Compound & Symmetry & Case & Method & Remark & Result \\
\hline
bare Ge(001)-2×1 surface & - & reaction Ga (second layer) + Ge (top layer) → Ga (top layer) + Ge (second layer) (direct exchange between the top two layers; the two bonded atoms swap places directly, with no adatom or vacancy to help), periodic surface cell, 2.56 nm² & r2SCAN+rVV10 & - & ZPE correction to E$_a$ -0.03 eV; change in zero-point energy on reaction 0.00 eV \\
aniline adsorbed on GaN(0001), with NH2 on three in four of the top Ga atoms and NH3 on the rest & - & coverage 0.95 per nm², intact & r2SCAN+rVV10 & the slab has an unscreened polarization field & surface distortion energy 0.02 eV; molecular deformation energy on adsorption 0.01 eV; interaction energy of the deformed adsorbate and surface -0.70 eV; nonlocal dispersion contribution to the adsorption energy -0.36 eV \\
W(110)/a-HfO$_2$/W(110) sandwich structure with 6.2 additional oxygen atoms per square nanometre & - & interface no. 2 & r2SCAN & one small model of the interface; the same calculation in HSE06 failed its lab check on electron barriers & metal/oxide valence band offset, E$_F$ − E$_V$(oxide) 3.45 eV \\
4H-SiC & P63mc & As on Si's site next to interstitial N, 4H polytype, charge +1, spin 1/2, on the quasi-cubic site of Si, about C1 symmetry, nucleus: C with 4 Si at 1.85 to 1.90 Å, 2.76 Å from the atom with the most spin & r2SCAN on HSE06 geometries & in a test radical the isotropic part was over 25% off the all-electron value & isotropic ¹³C hyperfine coupling constant 17.3 MHz; anisotropic ¹³C HFC A$_{aniso}$ (A∥ = A$_{iso}$ + 2A_aniso) 2.76 MHz \\
outdiffusion of atomic carbon at the nickel/silicon-terminated NiSi(111) surface & - & axes b < a < c, 1.3 C atoms/nm², from its most stable site up to 2.15 Å deep to that on the surface & RPBE + harmonic transition-state theory on rescaled rev-vdW-DF2 geometries and vibrations & not checked against measurements; a host atom moved far off its site; the saddle leads to a state with a displaced host atom & lg(k/s⁻¹) at 200 °C 5.5; lg(k/s⁻¹) at 300 °C 6.8; lg(k/s⁻¹) at 400 °C 7.7 \\
gaseous GaCl2(OSiMe3) & - & name: dichloro(trimethylsiloxo)gallium & ωB97M-V//ωB97X-D3(BJ) & - & energy of the optimised cation relative to the vertically ionised molecule -0.97 eV; energy change on structural relaxation of the anion after vertical electron attachment -1.51 eV \\
wurtzite AlN & P63mc & vacancy of Al next to interstitial H, charge +1, spin 3/2, about Cs symmetry, nucleus: Al with 4 N at 1.87 to 1.88 Å, 1.88 Å from the atom with the most spin, mean of 2 alike, the higher in isotropic coupling's size of 2 such & PBEsol on HSE06 geometries & a state with opposed spins is lower; the ground state is unsure & spin density integrated over the atom's Voronoi cell 0.002 electrons \\
gas-phase reaction HN(CH3)2 → CH3NH + CH3 & - & - & a collision-limit estimate on ωB97M(2)//PBE0-D3(BJ) with Lindemann falloff & not checked against measurements & log k upper limit (base 10, k in s⁻¹) at 300 °C and 100 Pa N$_2$ -12.8 \\